Calculations on the (112) surface of ThVO4 (space group I41/a) with r²SCAN yield a surface energy of 0.86 J/m2. With r2SCAN+U, we obtain for the (02-21) rhombohedral La2CuAlO6 surface (space group R-3, #148) (remark: may be polar) a surface energy of 1.48 J/m2. With r2SCAN+rVV10, we obtain for the (0001) surface of NbFe2 (space group P6222) a surface energy of 2.39 J/m2. Calculations on the (221) surface of MnFe2Ru (space group P4/mmm) with r²SCAN yield a surface energy of 2.49 J/m2.